PW6B95-D3(BJ)//ωB97X-D3(BJ) predicts that the gas-phase silylation Ta(CH3)3Cl2 + Si2H6 → Ta(SiH3)(CH3)3Cl + SiH3Cl (remark: not checked against measurements) has an activation enthalpy at 298 K (from separated reactants, singlet path) of 152.0 kJ/mol.

DFT (r2SCAN) gives an O atom (bonded to 2 In and 1 Ga; 3.28 Å from the defect) at an O vacancy (charge 0; the missing O was bonded to 2 In and 1 Zn; nearest metals In at 1.7 Å, In at 2.0 Å, Zn at 2.6 Å, Ga at 3.4 Å and Ga at 3.7 Å) in am-InGaZnO4 (remark: such values missed their lab check; a learned potential made the glass) a quadrupole coupling C_Q of ¹⁷O of 4.25 MHz and a field-gradient asymmetry η of 0.48.

r²SCAN on r²SCAN+rVV10 geometries gives a C atom (bonded to H, O and C, and to Ti of the surface) of intact adsorbed benzaldehyde on O/TiN(111) (1 ML in bulk-continuation N sites, 1/3 of the O present as OH) (adsorbed at a surface density of 1.08 × 10¹⁴ per cm²) (remark: an idealized termination; a bond of the surface opens) a Bader charge of C (ground state) of 0.27 e, a Bader charge of C (with the core hole, counting its charge) of -0.65 e and an adsorbate's gain of Bader electrons with the core hole (which overstates the charge transfer) of 0.61.

optB88-vdW//r²SCAN+rVV10 gives H2 adsorbed on methylated amorphous SiO2 (a model of SiOCH), with 2.8 Si-CH3 and 1.4 OH per nm², carrying the product of O-H* + MoOCl4 → O-MoOCl3* + HCl (1.45 nm² cell) (remark: not checked against measurements; one patch of a glass that a learned potential made; the reference surface relaxed to a lower form; the slab may have a lower form) a molecular adsorption energy (negative if bound) of -0.11 eV.

r²SCAN-D4/SMD//B3LYP-D4 predicts that the aqueous cleavage of the Si-O bond of Si(OH)F2-OSiH3 (a cluster model of SiO2) by acid hydrolysis with H3O⁺ (3 further explicit waters, etchant at 1 mol/L, associative path) (remark: this method missed its lab check; in ωB97M-V/SMD it lies below a neighboring minimum, so is no barrier from that side; probably too high, as the hydronium must stay beside the bond) has a Gibbs energy of the third transition state relative to the separated reactants (H transfer, 25 °C) of 63.2 kJ/mol.

rev-vdW-DF2 predicts that surface-bound HCN on silicon-terminated NiSi2(111) has a shortest bond from adsorbate C to surface Si of 2.01 Å, a shortest bond from adsorbate N to surface Si of 1.79 Å, a C-H bond length within the adsorbate of 1.10 Å and a C-N bond length within the adsorbate of 1.28 Å.

HSE06 on r²SCAN geometries predicts that 4H-SiC:N (P63mc, 1.56% of C sites, [N] = 7.6×10²⁰ cm⁻³) (neutral dopant in a periodic supercell, quasi-cubic site with 4 Si neighbors, undoped r2SCAN lattice parameters, 3m site symmetry, without SOC) (remark: not checked against measurements; another form is close in energy, and other methods may prefer it; the Fermi level is uncertain) has a Fermi level above the conduction band edge of 0.290 eV.

r²SCAN ΔSCF on r²SCAN+rVV10 geometries predicts that a C atom (bonded to 3 H and N; one of 6 alike) of intact adsorbed ZrCp(NMe2)3 on bare Ir(111) (coverage 0.98 per nm²) (remark: not checked against measurements; at best metastable, as a reacted form is lower) has a core-level C 1s binding-energy shift (relative to C bonded to 3 H and N in gaseous ZrCp(NMe2)3, after adding the adsorbate-free surface's work function) of -0.05 eV, an initial-state part of the C 1s shift (relative to C bonded to 3 H and N in gaseous ZrCp(NMe2)3, after adding the adsorbate-free surface's work function) of 2.38 eV and a final-state (screening) part of the C 1s shift (relative to C bonded to 3 H and N in gaseous ZrCp(NMe2)3, after adding the adsorbate-free surface's work function) of -2.43 eV.

ωB97M-V/SMD//B3LYP-D4 predicts that Si(GeH3)(OH)2–GeH3 + H2O (aqueous Si–Ge cleavage assisted by NH3, SiGe cluster model) (1 M etchant, 3 more waters treated explicitly, associative channel, distinct from the lowest-lying path found) (remark: this method missed its lab check; ωB97M-V's barriers for Ge and SiGe are far above those from measured etch rates) has a Gibbs energy barrier at 25 °C (largest rise from the reactants or any minimum reached first) of 61.5 kJ/mol.

r²SCAN+rVV10//rev-vdW-DF2 predicts that NH3 on the mixed aluminum/scandium-terminated Al3Sc (111) surface (remark: the same calculation in rev-vdW-DF2 missed its lab check on binding energies) has a harmonic free energy of adsorption at 10 Pa (200 °C) of -0.02 eV, a harmonic free energy of adsorption at 10 Pa (300 °C) of 0.19 eV and a harmonic free energy of adsorption at 10 Pa (400 °C) of 0.40 eV.

CCSD(T)//PBE0-D3(BJ) predicts that the gas-phase reaction AlH3(C2H4) → AlH3 + C2H4 has a bond dissociation enthalpy at 298 K of 40.0 kJ/mol.

hybrid DFT (HSE06) predicts that a B interstitial defect in 4H-SiC (4H polytype, charge +2, spin 1/2, about C3v symmetry, nucleus: Si with 4 C at 1.87 to 1.94 Å, 2.46 Å from the atom with the most spin, mean of 3 alike) (remark: the isotropic part lacks core polarization) has an isotropic ²⁹Si hyperfine coupling a of -46.9 MHz and an axial ²⁹Si hyperfine coupling b (A∥ = a + 2b) of -1.90 MHz.